Computed values

HSE gives cubic perovskite PaRbO<sub>3</sub> a theoretical direct band gap of 5.26 eV.
HSE gives monoclinic NbRuCa<sub>2</sub>O<sub>6</sub> (space group P2<sub>1</sub>/c, #14) a theoretical direct band gap of 1.76 eV.
HSE gives Ca3MgO4 (space group Pm-3m) a theoretical direct band gap of 5.02 eV.
HSE predicts that monoclinic V<sub>3</sub>Si<sub>2</sub>O<sub>8</sub> (space group P2<sub>1</sub>/c, #14) has a theoretical direct band gap of 1.71 eV, a density ρ of 3.94 g/cc and a decomposition energy ΔE<sub>d</sub> (compound minus competing phases) of 55 meV/atom.
HSE06+D3 gives CdAl2Se2S2 (space group R-3m) a theoretical direct band gap of 2.79 eV, a theoretical SOC-corrected band gap of 2.69 eV, a density ρ of 4.11 g/cc and a decomposition energy ΔE<sub>d</sub> (compound minus competing phases) of 95 meV/atom.
HSE gives monoclinic Nb<sub>3</sub>Mg<sub>2</sub>Pb<sub>4</sub>SbO<sub>20</sub> (space group Pc, #7) a theoretical direct band gap of 0.82 eV and a theoretical SOC-corrected band gap of 0.85 eV.
HSE predicts that Cs3ZnBr5 (space group I4/mcm) has a theoretical direct band gap of 5.00 eV.
HSE predicts that NaTlF4 (space group P3) has a theoretical direct band gap of 4.29 eV and a theoretical SOC-corrected band gap of 4.25 eV.